Calculated properties

formula	theory	remark	activation barrier relative to the adsorbed reactant [eV]
*CH3CH → *CH2CH + *H over Mo(321)	rev-vdW-DF2	this method missed its lab check	0.19
*CH3C(C)CHC(C)CH → *CH3C(C)CHC(C)C + *H over Ru(0001)	rev-vdW-DF2	this method missed its lab check	0.57